First-principles data

crystal	system	functional	remark	thermodynamic threshold energy at 0 K [eV]
the gas-phase ion-pair formation e⁻ + Zn(Me-amd)2 → Zn(Me-amd)⁺ + Me-amd⁻ + e⁻	Me-amd: N,N'-dimethylacetamidinato	B2GP-PLYP-D3(BJ)//ωB97X-D3(BJ)	not checked against measurements	8.55
the gas-phase dissociative ionization e⁻ + BF(NH2) → BF + NH2⁺ + 2 e⁻	-	r²SCAN-D4//ωB97X-D3(BJ)	not checked against measurements	14.72
dissociative electron ionisation of isolated V(SiH3)Cl3 to V(SiH3)Cl2⁺ + Cl + 2e⁻ (cation rearranged)	-	PBE0-D3(BJ)//ωB97X-D3(BJ)	not checked against measurements	10.73
the gas-phase ion-pair formation e⁻ + AsOI → AsI⁺ + O⁻ + e⁻	-	r²SCAN-D4//ωB97X-D3(BJ)	not checked against measurements	12.04
the gas-phase dissociative ionization e⁻ + FeF(CO)2 → FeF(CO) + CO⁺ + 2 e⁻	-	PBE0-D3(BJ)//ωB97X-D3(BJ)	not checked against measurements; a ground state's spin is unsure	14.85
formation of the H2O⁺/HfF4⁻ ion pair in electron collisions with free HfF4(OH2) molecules	-	ωB97M-V//ωB97X-D3(BJ)	not checked against measurements	12.85
gas-phase dissociative ionization e⁻ + SiCl2(NMe3) → SiCl2⁺ + NMe3 + 2 e⁻	-	r²SCAN-D4//ωB97X-D3(BJ)	not checked against measurements	10.51
the gas-phase dissociative electron attachment e⁻ + (CF3)2CO → CF3CO⁻ + CF3	parent molecule: hexafluoroacetone	CCSD(T)//ωB97X-D3(BJ)	not checked against measurements	1.96
gas-phase dissociative ionization e⁻ + SiH2(nBu) → SiH2 + nBu⁺ (rearranged) + 2 e⁻	-	ωB97M-V//ωB97X-D3(BJ)	not checked against measurements	9.45
dissociative electron attachment to gas-phase AsH(CF3) forming CF3⁻ and AsH	-	r²SCAN-D4//ωB97X-D3(BJ)	not checked against measurements	0.89
gas-phase dissociative electron attachment e⁻ + RuMeCl2 → RuCl2 + CH3⁻	-	PBE0-D3(BJ)//ωB97X-D3(BJ)	not checked against measurements	1.98
the gas-phase dissociative electron attachment e⁻ + CoH → Co + H⁻	-	CCSD(T)//ωB97X-D3(BJ)	not checked against measurements; spin-contaminated	1.98
gas-phase dissociative ionization e⁻ + Ga(NMe2)3 → Ga(NMe2)2 + NMe2⁺ + 2 e⁻	-	PBE0-D3(BJ)//ωB97X-D3(BJ)	not checked against measurements; a ground state's spin is unsure; the ion is taken intact, though it has a lower isomer	11.68
gas-phase dissociative electron attachment e⁻ + SnH3Me → SnH3⁻ + CH3	-	PBE0-D3(BJ)//ωB97X-D3(BJ)	not checked against measurements	1.01
ionizing collision of an electron with a free SnF molecule yielding Sn + F⁺ + 2e	-	r²SCAN-D4//ωB97X-D3(BJ)	not checked against measurements; an atom's spin-orbit lowering may be too small	22.50
gas-phase dissociative electron attachment e⁻ + TeMeBr → TeMe + Br⁻	-	ωB97M-V//ωB97X-D3(BJ)	not checked against measurements	-1.18